First-principles data

Formula & Theory & Result \\
\hline
trigonal HfS2(0001) on a cubic K2Pt(111) substrate & r2SCAN+rVV10 with HSE06 band edges & barrier height for holes going from the film to the substrate -1.09 eV; barrier height for electrons going from the substrate to the film -1.07 eV \\
interface of InP0.5625As0.4375 with In0.9375Al0.0625As0.875P0.125 grown on InAs(001) & HSE06 + SOC & barrier height for electrons going from the first layer to the second layer -0.119 eV; barrier height for holes going from the first layer to the second layer -0.090 eV; calculated band gap of the first layer 0.687 eV; calculated band gap of the second layer 0.477 eV \\